With PET-OMat-S (machine-learned potential), we obtain for RuCo2Ni2Al5 (Amm2) a formation energy from the elements of -0.64 eV/atom.
With MS-PBEl, we obtain for Ca3PbCu4As4F4 (I4mm) (remark: doubtful: it includes the strain energy of another functional's geometry) a formation energy from the elements of -1.48 eV/atom.
With MACE-MPA-0 (machine-learned potential), we obtain for ordered Ta0.125Nb0.875P (Cmm2) a formation energy from the elements of -0.96 eV/atom.
Calculations on ordered GaSe0.5S0.5 (R3m) with PET-OMAD-S (machine-learned potential) (remark: doubtful: it includes the strain energy of another functional's geometry) yield a formation energy from the elements of -0.60 eV/atom.